CsBiNb2O7 (Pmc21), neutral Nb vacancy, 44-atom cell, from the pure elements; r²SCAN; energy of formation 13.02 eV
K3Ir2O6 (R-3), Ba substituting for K, 1 in 12; r2SCAN+D3(BJ)-ATM (remark: doubtful: it includes the strain energy of another functional's geometry); energy of substitution -2.86 eV
LiInI$_4$O$_{12}$, Ge replacing I ($\mathrm{Ge_{I}}$) (site 2 of 2) in a sheet, substitution level 1/8; HISS (remark: doubtful); ionisation energy 8.43 eV
monoclinic FeNbO4 (P2/c); HSE06; calculated width of the largest electronic gap close to E$_F$ 3.207 eV; calculated energy separation between the highest filled and lowest empty states 3.207 eV; maximum site-projected spin moment 4.239 Bohr magnetons [observed: optical gap 2.04 eV (monoclinic, powder, diffuse reflectance)]
MnP-type tungsten phosphide, Br replacing P ($\mathrm{Br_{P}}$), substitution level 1/16; r2SCAN+D3(BJ); energy of substitution 4.01 eV
Ta2W (Cmcm), (110) surface, 9.4 Å film; HISS; calculated band gap 0.00 eV
YHBrI, neutral Br vacancy in a sheet, 36-atom cell; LDA (remark: doubtful); CBM depth below vacuum 3.71 eV
In$_2$GaAs$_2$Sb (Pmm2), Sn replacing Ga ($\mathrm{Sn_{Ga}}$) (next to 4 As), substitution level 1/4; r²SCAN; energy of substitution 0.96 eV
ZrTi$_2$Sn$_2$Se$_{10}$ (C2/m), isolated sheet, 2L; r2SCAN+D3(BJ); CBM depth below vacuum 5.48 eV
BaAg2BiP (P4/nmm); HSE06; DOS within ~0.4 eV of E$_F$ 0.188 states/eV per atom
Ag$_2$CdGeS$_4$ (Pna2$_1$); r2SCAN+SOC; ΔE$_f$ -0.47 eV/atom
CsNaPtAs$_2$ (Cmcm); PBEsol; ΔE$_f$ -0.47 eV/atom
B2 PdAl, Sb replacing Pd ($\mathrm{Sb_{Pd}}$), substitution level 1/16; HSE06 (remark: doubtful); energy of substitution 3.56 eV
Bi$_2$Pd (Fm$\bar{3}$m); vdW-DF3-opt1; DOS within ~0.4 eV of E$_F$ 0.396 states/eV per atom
hafnium molybdate (HfMo$_2$O$_8$) (P$\bar{3}$m1); rev-vdW-DF2; mean atomic volume 16.1 A^3/atom
(11$\bar{2}$0) ScPt$_4$Al$_3$ surface (R$\bar{3}$m), slab thickness = 8.6 Å; r²SCAN; surface energy 1.58 J m⁻²
YNi2CuGa4 (R-3m), (11-20) surface, 8.1 Å film; r²SCAN; surface energy 1.27 J m⁻²
RbK₂Bi (P6̄m2); r²SCAN (remark: doubtful); harmonic mean of the directional hole effective masses 1.553 m0
(0001) Ti$_2$Mo$_5$ surface (R$\bar{3}$m), slab thickness = 6.4 Å; r²SCAN; mean nearest-neighbour distance 2.573 angstrom; film thickness (nucleus to nucleus) 4.903 angstrom; closest atom–atom distance 2.451 angstrom
(110) Y$_5$Ir$_4$Ni surface (P4/mmm), slab thickness = 4.7 Å; HSE06; calculated band gap 0.00 eV
(100) LiBaBi surface (P4/nmm), slab thickness = 10.0 Å; HISS; calculated smallest valence-to-conduction band gap at the same k-point 1.150 eV
ordered Sn$_{0.25}$Ge$_{0.75}$ (R3m), neutral Sn self-interstitial ($\mathrm{Sn_{i}}$), 32-atom simulation cell, Ge-rich chemical potentials; r²SCAN; energy of formation 2.96 eV
(10$\bar{1}$1) Ti$_2$Au$_2$C surface (R$\bar{3}$m), slab thickness = 5.2 Å; PBEsol; surface energy 1.77 J m⁻²
ZrRu$_2$Sn (P4/mmm), neutral Sn vacancy ($\mathrm{V_{Sn}}$), simulation box of 32 atoms; r²SCAN; mean outward relaxation of the nearest neighbours around the defect 0.030 angstrom; largest displacement of a host atom 0.107 angstrom